LaSbAs [P-6m2]
functional: optB88-vdW
D(E) averaged from about 0.2 eV below to about 0.2 eV above E$_{F}$: 0.686 states/eV per atom

tetragonal MnFeAl$_{2}$ [P4/mmm], (100) biaxial strain, ε$_{∥}$ = +2%, ε$_{⊥}$ = 0
functional: r2SCAN
D(E) averaged from about 0.2 eV below to about 0.2 eV above E$_{F}$: 0.771 states/eV per atom
avg. Fermi velocity v$_{F}$: 3.450 10⁵ m/s
spin polarization near E$_{F}$: -52.09 %
largest atomic spin magnetic moment: 3.305 Bohr magnetons
E$_{strain}$: 22.68 meV atom⁻¹
average of the two in-plane principal stresses (tension taken as positive): -2.639 GPa